Calculated properties

| formula | symmetry | system | functional | remark | result |
|---|---|---|---|---|---|
| CaNbRh$_2$ | - | film, in (110) orientation,, thickness ≈ 9 Å, indices referred to the ordered cell, Li substituted for the outermost Ca | DFT-HSE06 | - | density of states within about 0.2 eV of the Fermi level 0.695 states/eV per atom |
| Cs$_2$K$_2$OsO$_4$ | #12 | - | DFT-PBEsol | without LO-TO splitting | top optical phonon 733 cm⁻¹ |
| PtCo2Rh3Al6 | Cmmm | - | DFT-HSE06 | - | net moment 0.1 μB per atom |
| (100)-oriented TaPt$_5$ surface | #12 | film thickness 12.6 Å | DFT-PBEsol | - | density of states within about 0.2 eV of the Fermi level 0.870 states/eV per atom |
| InAl3As3Sb | P3m1 | (11-20) surface, 6.2 Å film | DFT-PBEsol | - | surface energy 0.6 J/m² |
| MgYZn4 | P6/mmm | Al substituting for Mg, 1 in 6 | DFT-r2SCAN | - | density of states within about 0.4 eV of the Fermi level 0.422 states/eV per atom |
| Ga$_2$AlPAs$_2$ | #5 | Ge dopant on a Ga site (Ge$_{\mathrm{Ga}}$) (next to 3 As and 1 P), 1 out of 12 | DFT-r2SCAN | doubtful | substitution energy 1.7 eV |
| Ge2Si13As | P1 | far pair | DFT-PBEsol | doubtful | interaction energy of the pair (negative for attraction) 0.006 eV |